Calculated properties

| Crystal | Symmetry | Method | Remark | Mean electron mass [electron masses] |
|---|---|---|---|---|
| PbSnAu2Ag2O4 | C2 | DFT (r2SCAN) | - | 0.44 |
| SrGa2Se2Te2 | Cccm | hybrid DFT (HSE06) | - | 0.33 |
| Sn2GeSi5 | Pmm2 | mBEEF | - | 0.29 |
| CsFr3At4 | Im-3m | r²SCAN+D3(BJ)-ATM | - | 0.22 |
| CaSrNCl | P-3m1 | SG4 | - | 0.76 |
| AlCuSeS | Cc | DFT (LDA) | - | 0.16 |
| Hg2BeSe3 | Cmc21 | optPBE-vdW | doubtful: the gap is so narrow that the bands may be inverted | 0.03 |
| Na3AuI2 | I4/mmm | HISS+SOC | - | 0.57 |